Simulation summary

Task: estimate the BEEF-vdW result for MoNiAg2Al6 (space group Amm2).
Answer: electronic density of states near the Fermi level (within about 0.2 eV) 0.332 states/eV per atom

Task: estimate the PBEsol result for Sr2TiNbO6 (space group Fm-3m).
Answer: electronic density of states near the Fermi level (within about 0.2 eV) 0.203 states/eV per atom, polycrystalline shear modulus in the Voigt-Reuss-Hill approximation 104.0 GPa, E_VRH 262.9 GPa, elastic constant C11 363.0 GPa, elastic constant C12 96.04 GPa and elastic constant C44 88.01 GPa

Task: estimate the BEEF-vdW result for Ru2Rh2Co (space group R3m).
Answer: electronic density of states near the Fermi level (within about 0.2 eV) 1.247 states/eV per atom, spin polarisation in the vicinity of the Fermi level -10.33 % and maximum spin magnetic moment on a single atom 1.620 μ_B

Q: What does BEEF-vdW give for Pd2CoSn (space group F-43m)?
A: The electronic density of states near the Fermi level (within about 0.2 eV) is 1.111 states/eV per atom, the mean magnitude of the group velocity on the Fermi surface is 3.237 10⁵ m/s, the spin polarisation in the vicinity of the Fermi level is -61.57 % and the maximum spin magnetic moment on a single atom is 1.426 μ_B.